DFT results

We ran DFT (r2SCAN) on Co2La3O7 [I4/mmm, tetragonal] and found that its average volume per atom is 12.3 Å^3/atom.

We ran GW (G0W0 from r2SCAN) on Cr5RbS8 [C2/m, monoclinic] ((001)-plane biaxial strain: +1.5%) and found that its calculated bandgap is 1.79 eV.